A sheet of GeTe was studied in WC (remark: doubtful), where its mean electron mass equals 0.11 electron masses.
B2 In1 N3 [Fmm2, orthorhombic] was studied in r2SCAN+rVV10, where its mean electron mass equals 0.42 electron masses.
Within GGA-PBEsol, Ge2 Hf3 O16 Zr3 [C2, monoclinic] (remark: doubtful) is found to have a mean electron mass of 1.37 electron masses.
HfSnO4 [Cmmm] was studied in AM05, where its mean electron mass equals 0.31 electron masses.